[HSE06] rhombohedral MgMnRu2 (R-3m, rhombohedral), +3% biaxial strain in the (0001) plane: magnetic moment per atom = 0.33 μ_B/atom
[AM05] orthorhombic TiGe3 (Cmcm, orthorhombic) (remark: doubtful: it includes the strain energy of another functional's geometry): formation energy from the elements = -0.30 eV per atom
[MS2] tetragonal NbCo3Ni2 (P4/mmm, tetragonal): DOS near E_F (about ±0.2 eV) = 0.872 states/eV per atom, spin polarisation in the vicinity of the Fermi level = -42.59 %, highest spin magnetic moment among all atomic sites = 1.777 μ_B
[GAM] tetragonal Ta4VWMn2 (P4/mmm, tetragonal), +3% biaxial strain in the (001) plane: DOS near E_F (about ±0.2 eV) = 0.777 states/eV per atom, strain energy per atom = 31.71 meV per atom, average in-plane stress (tensile positive) = 10.68 GPa